Task: estimate the PBEsol result for AgPt3AlGa [Pmc21, #26].
Answer: ΔH_f -0.54 eV per atom

Task: estimate the HSE06 result for Mn2ZrSe4 [P-1, #2].
Answer: net magnetic moment μ 1.43 μB/atom